First-principles data

crystal & symmetry & case & functional & remark & calculated band gap [eV] \\
\hline
Cs2Bi2O5 & P1, #1 & - & HSE06 & - & 2.6 \\
Ga2Al & P4/mmm, #123 & - & r2SCAN & - & 0.0 \\
BaAuInGa2 & Imm2, #44 & same cell size and shape as BaZnInGa2 & HSE06 & - & 0.0 \\
Er3Sb2Te & P-3m1, #164 & same cell size and shape as Y3Sb2Te & HSE06 & doubtful: the cell isn't fully relaxed & 0.0 \\
LaLuNb2O8 & Cm, #8 & +1% isotropic strain within the (001) plane & HSE06 & - & 4.2 \\
ZrVCu2Ge4 & P4mm, #99 & - & r2SCAN & - & 0.0 \\
Si4GeSn3 & P2 & - & HSE06 & doubtful & 0.3 \\
NiCuAl & Cmcm, #63 & -2.4% isotropic strain within the (010) plane & vdW-DF3-opt1 & - & 0.0 \\
ordered Mg0.75Hg0.25S & Cmmm, #65 & - & PBE0 & - & 1.8 \\
Hf6N2O & P-31m, #162 & at a pressure of 2.5 GPa & r2SCAN & - & 0.0 \\
SnPbSSe & Cm, #8 & - & AK13 & doubtful: the cells may differ in a second way, such as a distortion that only some of them made, so their differences needn't come from the stated change & 1.1 \\
ZrSi2C3 & Imm2 & - & HSE06 & - & 1.1 \\
SrLu2S2H4 & I4/mmm, #139 & uniaxial strain ε = +0.5% along [100] & HSE06 & - & 1.2 \\
Pd2AuAl & P4/mmm, #123 & - & r2SCAN & - & 0.0 \\
Ag2In2Zr2TeSe5 & Pm, #6 & - & PBEsol & doubtful: the gap is so narrow that the bands may be crossed or inverted & 0.1 \\
Mg2Pd3Sn & P-3m1, #164 & - & HSE12 & - & 0.0 \\